DFT results

Within r²SCAN+U, a randomly mixed alloy of ZnAl1.75V0.25O4 (space group I4_1/amd) is found to have an avg. NN spacing (V–O) of 2.01 Å and an avg. NN spacing (Al–O) of 1.91 Å.